compound, case, theory, remark, "core-level Cu 2p3/2 binding energy (from the Fermi level, calibrated to one measured line) [eV]", core-level Cu 2p3/2 binding-energy shift (relative to the substrate's own line) [eV]
clean Cu(111) surface, "surface Cu atom (bonded to 9 Cu, and to Cl and W of the adsorbate; 0.1 Å above the adsorbate-free surface's top heavy atom; one of 2 alike) beside intact adsorbed WCl5, coverage 1.14 per nm²", PBEsol ΔSCF on r2SCAN+rVV10 geometries, "its lab check passed, but had no case like this; may be in another magnetic state", 932.53, -0.28